Simulation summary

Calculations on Cu₂CdGeS₃Se(0 1 0) surface in Cm (11.7 Å slab) with HSE03 yield a theoretical smallest direct gap of 1.815 eV. Calculations on LuTlS₂(112̄0) surface in R3̄m (7.7 Å slab) with HSEsol yield a theoretical smallest direct gap of 2.749 eV.